Computed values

Task: estimate the r²SCAN on r²SCAN+rVV10 geometries result for an unsupported (-111) nanosheet comprising 6 cationic layers of m-HfO<sub>2</sub> (P21/c) (bare, doped with 1 Si for Hf per 44 Å² cell, dopants in the outermost cation layer) (remark: the same calculation in r2SCAN+rVV10 missed its lab check).
Answer: segregation energy from the film's middle (negative if favorable) -1.147 eV per Si

Q: What does PBEsol on r²SCAN+rVV10 geometries give for a free-standing (001) slab of polar orthorhombic (Pca21) ZrO<sub>2</sub> with 6 cation layers (polar axis c, 1×2 cell, with 2 × (OH⁻ added on the positive face and H⁺ added on the negative face), doped with 1 Si for Zr per 53 Å² cell, dopants in the outermost cation layer at the polarization's negative face) (remark: the same calculation in r2SCAN+rVV10 missed its lab check)?
A: The segregation energy from the film's middle (negative if favorable) is -1.902 eV per Si.

Task: estimate the r²SCAN on r²SCAN+rVV10 geometries result for a free-standing (001) film of 6 cation layers cut from polar orthorhombic (Pca21) Hf0.5Zr0.5O2 (polar axis c, Hf and Zr in alternate planes, 1×2 cell, with 2 × (OH⁻ added on the positive face and H⁺ added on the negative face), doped with 1 Si for Hf per 53 Å² cell, dopants in the outermost cation layer at the polarization's positive face) (remark: the same calculation in r2SCAN+rVV10 missed its lab check; the doped film is only metastable with the dopants in the middle).
Answer: segregation energy from the film's middle (negative if favorable) -1.144 eV per Si